Computed values

Na3H2I, (100)-oriented film, thickness ≈ 9 Å, indices referred to the ordered cell by HISS -> CBM depth below vacuum 0.96 eV
BaSiTe3 in P-1, No. 2, (100) face, 5.6 Å slab by HSE06 -> CBM depth below vacuum 3.36 eV
TaTiO4 in P2_1/c, No. 14, (001) face, 10.1 Å slab by HSE12s -> CBM depth below vacuum 3.47 eV
MgCs2Cl4 in I4/mmm, No. 139, (100) face, 12.6 Å slab by N12-SX -> CBM depth below vacuum 1.30 eV
Cd2Mg2S3Te in R3m, No. 160, (11-20) face, 10.5 Å slab by PBEsol -> CBM depth below vacuum 4.06 eV
InAlS3 in Cmc21, sheet, 3 layers by TM -> CBM depth below vacuum 4.42 eV
Sn2ZrHf2S10 in Cm, No. 8, free-standing 2D crystal, 1 monolayer by HSE06+D3(BJ) -> CBM depth below vacuum 5.56 eV
ZnTe in Pmmn, No. 59, (010) face, 19.8 Å slab by HSEsol -> CBM depth below vacuum 3.46 eV [observed: ZnTe (cubic, F-43m): electron affinity = 3.5 eV]